According to r²SCAN+rVV10, a shorted capacitor of polar (Pca21) HfO2 (001) between Ti-ended TiN(111) electrodes (8 cation planes thick, rock-salt TiN strained to fit the film, abrupt single-domain model, polarization counted from cubic fluorite, with 1/2 O added for each outermost cation at its top interface, at the bottom electrode) (remark: this method missed its lab check; includes any change in the interface's bonding) has a change in electron Schottky barrier height on polarization reversal (P away from minus toward the electrode) of -0.24 eV and an effective screening length λ_eff of -0.020 Å.
According to HSE06 hybrid DFT, Cu on Ga's site with added H near the interface of amorphous HfO2 on amorphous InGaZnO4 (3.1 Å into the amorphous InGaZnO4 from interface 1) (remark: one site in one model; shallow levels aren't counted) has an equilibrium charge state for EF = E_VBM of a-InGaZnO₄ of 1 e and an equilibrium charge state at EF = EC in a-InGaZnO₄ of 0.00 e.
According to ωB97M-V//ωB97X-D3(BJ), the product complex of the gas-phase ligand exchange V(N(CH3)2)4 + SiH2Cl2 → V(N(CH3)2)3Cl + SiH2ClN(CH3)2 (doublet) (remark: not checked against measurements) has an enthalpy relative to the separated reactants at 298 K of -82.1 kJ/mol.
According to HSE06 on r²SCAN geometries, an O atom (bonded to 3 Ga; 2.86 Å from the defect) at an O vacancy (charge 0; the missing O was bonded to 1 In and 2 Ga; nearest metals Ga at 1.5 Å, Ga at 1.7 Å, In at 2.2 Å, Ga at 3.5 Å and Ga at 3.6 Å) in indium gallium oxide (amorphous, 1 In per 5 Ga) (remark: such values missed their lab check; a learned potential made the glass) has a ¹⁷O NMR quadrupolar coupling parameter C_Q of 6.97 MHz.
At the HSE06//r²SCAN+rVV10 level, a rearranged form of fluorinated α-Al2O3(1-102), with terminal F and bridging F, after replacing 3.3 O per nm² by 2 F each (1.22 nm² cell) (remark: a rebuilt layer, which a real surface needn't reach) shows a vacuum potential energy step change from the unmodified surface, relative to the deep-slab potential of 0.49 eV.
At the r²SCAN+rVV10 level, (Be, Hf) co-doped layered hexagonal GaN with 25% Be and 25% Hf on the cation sites, layers held flat (stress-free, one quasi-random Ga24Be12Hf12N48 cell) shows an effective CN of Ga of 3.6, an average length of bonds to Ga of 1.951 Å, an effective CN of Be of 3.0, an average length of bonds to Be of 1.735 Å, an effective CN of Hf of 4.4 and an average length of bonds to Hf of 2.079 Å.
At the r2SCAN meta-GGA level, cleavage fracture on (111) planes in RuTi (space group Pm3̄m) (remark: this method missed its lab check; r2SCAN probably overstates the clean faces' magnetism; leaves out plastic flow and lattice trapping) shows a mode I Griffith fracture toughness of 1.41 MPa m^0.5.
According to TASK, Ga substituting for Si near the Si₃N₄/GaN interfaces on both polar faces (5.6 Å into the amorphous Si3N4 from interface 1, the Ga face, (0001), of GaN against Si3N4, at a site bonded to 4 N) (remark: one site in one model; the glass itself may hold the carrier; includes a wider rearrangement of the stack; involves a charge at which the stack's own anions bond to each other; its depth differs with its charge; the same calculation in HSE06 missed its lab check) has an ε(+1/-1) − E_VBM, GaN of 0.91 eV.